the aqueous cleavage of the Si-N bond of SiF3-N(SiH3)2 (a cluster model of silicon nitride) by HF2⁻, 6 further explicit waters, etchant at 1 mol/L, associative path by r2SCAN-D4/SMD//B3LYP-D4 (remark: this method missed its lab check; no saddle was found, so a constrained structure stands in for it) → free energy of the Si–F bond-forming transition state TS1 relative to the isolated reactants at 25 °C 39.2 kJ/mol
aqueous oxidation of the Si-As bond of SiF3-AsH2 (a cluster model of arsenic-doped silicon) by HO2⁻, with 3 extra water molecules treated explicitly, 1 mol L⁻¹ etchant, oxidation via a multistep mechanism by ωB97M-V/C-PCM//B3LYP-D4 (remark: this method missed its lab check; no saddle was found, so a constrained structure stands in for it; in ωB97M-V/SMD it lies below a neighboring minimum, so is no barrier from that side) → free energy of the Si–O bond-forming transition state TS1 relative to the isolated reactants at 25 °C 27.7 kJ/mol
the aqueous cleavage of the Ga-N bond of GaCl2(H2O)-NH2 (a cluster model of GaN) by HBr, 3 further explicit waters, etchant at 1 mol/L, its parts already together, a path on which the metal first binds the new group by r2SCAN-D4/SMD//B3LYP-D4 (remark: this method missed its lab check; includes the metal's uptake of water; the metal may hold too few waters) → free energy of the Ga–Br bond-forming transition state TS1 relative to the isolated reactants at 25 °C 16.6 kJ/mol
H$_{3}$PO$_{4}$-mediated Si–O bond cleavage of Si(OH)$_{3}$-OH in water, 1 additional explicit water molecule(s), etchant 1 mol/L, associative pathway by r2SCAN-D4/SMD//B3LYP-D4 (remark: this method missed its lab check; in ωB97M-V/SMD it lies below a neighboring minimum, so is no barrier from that side) → ΔG at 25 °C from the separated reactants to the first transition state (Si–O bond formation with hydrogen transfer) 38.9 kJ/mol
the aqueous cleavage of the Si-O bond of Si(OH)3-OGa(OH)2(H2O) (a cluster model of a silicate of Ga) by F⁻, 3 further explicit waters, etchant at 1 mol/L, associative path by r2SCAN-D4/SMD//B3LYP-D4 (remark: this method missed its lab check; includes the metal's uptake of water; the metal may hold too few waters; forms with a further bridge, which can be much lower, were left out) → free energy of the Si–F bond-forming transition state TS1 relative to the isolated reactants at 25 °C 38.2 kJ/mol, ΔG of the adduct intermediate with respect to the separate reactants at 25 °C -7.7 kJ/mol
aqueous-phase reaction of F⁻ with Si(SiH$_{3}$)F$_{2}$-SiH$_{3}$ (Si cluster model) that breaks the Si-Si bond, 1 M etchant, 4 more waters treated explicitly, associative channel by PBE0-D3(BJ)/SMD//B3LYP-D4 (remark: this method missed its lab check; no saddle was found, so a constrained structure stands in for it) → free energy of the Si–F bond-forming transition state TS1 relative to the isolated reactants at 25 °C 34.7 kJ/mol, Gibbs free energy ΔG at 25 °C of the second transition state, in which the Si–Si bond breaks, referenced to infinitely separated reactants 56.5 kJ/mol
hydrolytic cleavage of the silicon–oxygen bond of the low-k organosilicate model compound Si(CH$_{3}$)F$_{2}$-OSiH$_{3}$ by H$_{3}$O⁺ in aqueous acid, 1 M etchant, 3 more waters treated explicitly, associative channel by PBE0-D3(BJ)/SMD//B3LYP-D4 (remark: this method missed its lab check; in ωB97M-V/SMD it lies below a neighboring minimum, so is no barrier from that side; probably too high, as the hydronium must stay beside the bond) → free energy of the Si–O bond-forming transition state TS1 relative to the isolated reactants at 25 °C 87.1 kJ/mol, Gibbs energy ΔG at 25 °C of transition state 3 (silicon–oxygen bond cleavage accompanied by hydrogen transfer) referenced to infinitely separated reactants 85.1 kJ/mol
hydrolytic cleavage of the Ge–O bond in a Ge(OH)$_{3}$-OSiH$_{3}$ cluster representing the oxide of SiGe in water, 4 additional explicit water molecules, pure water, associative mechanism by LC-ωPBE-D3(BJ)/SMD//B3LYP-D4 (remark: this method missed its lab check; in ωB97M-V/SMD it lies below a neighboring minimum, so is no barrier from that side) → free energy of the Ge–O bond-forming transition state TS1 relative to the isolated reactants at 25 °C 37.8 kJ/mol, G(TS2, 2 H transfers) − G(separated reactants) at 25 °C 55.1 kJ/mol, Gibbs energy ΔG of transition state 3 (hydrogen transfer step) with respect to infinitely separated reactants at 25 °C 54.4 kJ/mol, Gibbs free energy of the fourth transition state (Ge-O bond cleavage) relative to the separated reactants at 25 °C 43.8 kJ/mol
rupture of the Si–Cl bond of the post-halogen-etch silicon model cluster Si(SiH$_{3}$)$_{3}$–Cl by HF(aq), 1 M etchant, 6 more waters treated explicitly, associative channel by ωB97M-V/SMD//B3LYP-D4 (remark: this method missed its lab check; no saddle was found, so a constrained structure stands in for it) → free energy of the Si–F bond-forming transition state TS1 relative to the isolated reactants at 25 °C 30.8 kJ/mol, Gibbs energy at 25 °C of the second transition state, where the silicon–chlorine bond breaks, referenced to infinitely separated reactants 2.2 kJ/mol
the aqueous oxidation of the Si-Si bond of SiH(SiH3)2-SiH3 (a cluster model of silicon) by HO2⁻, 1 further explicit water, etchant at 1 mol/L, multistep oxidation by PBE0-D3(BJ)/SMD//B3LYP-D4 (remark: this method missed its lab check; in ωB97M-V/SMD it lies below a neighboring minimum, so is no barrier from that side; with so few waters the separated reactants lie too high, so the etchant seems too reactive) → free energy of the Si–O bond-forming transition state TS1 relative to the isolated reactants at 25 °C 31.7 kJ/mol
Si-H bond cleavage in SiH(SiH$_{3}$)F-H (Si cluster model) by aqueous HF, 1 M etchant, 3 more waters treated explicitly, associative channel by PBE0-D3(BJ)/SMD//B3LYP-D4 (remark: this method missed its lab check; in ωB97M-V/SMD it lies below a neighboring minimum, so is no barrier from that side) → ΔG at 25 °C from the separated reactants to the first transition state (Si–F bond formation with hydrogen transfer) 27.9 kJ/mol
the aqueous cleavage of the Si-O bond of Si(OH)2F-OSi(OH)3 (a cluster model of SiO2) by H3PO4, 1 further explicit water, etchant at 1 mol/L, associative path by r2SCAN-D4/SMD//B3LYP-D4 (remark: this method missed its lab check; in ωB97M-V/SMD it lies below a neighboring minimum, so is no barrier from that side) → free energy of the Si–O bond-forming transition state TS1 relative to the isolated reactants at 25 °C 13.2 kJ/mol
reaction of HCl with Ti(OH)F$_{2}$–OTi(OH)$_{3}$ (model compound for TiO$_{2}$) that cleaves the Ti–O linkage in aqueous solution, pathway with the new ligand coordinating to the metal first, 3 additional explicit waters, preformed etchant complex at 1 mol/L by ωB97M-V/C-PCM//B3LYP-D4 (remark: this method missed its lab check; the vibrations don't confirm a saddle; includes the metal's uptake of water; the metal may hold too few waters; forms with a further bridge, which can be much lower, were left out) → free energy of the Ti–Cl bond-forming transition state TS1 relative to the isolated reactants at 25 °C -10.2 kJ/mol
Si–Ge bond oxidation in Si(OH)$_{2}$F-GeH$_{3}$ (SiGe model cluster) by aqueous HO$_{2}$⁻, with 3 extra water molecules treated explicitly, 1 mol L⁻¹ etchant, oxidation via a multistep mechanism by PBE0-D3(BJ)/SMD//B3LYP-D4 (remark: this method missed its lab check; the vibrations don't confirm a saddle) → free energy of the Si–O bond-forming transition state TS1 relative to the isolated reactants at 25 °C 10.1 kJ/mol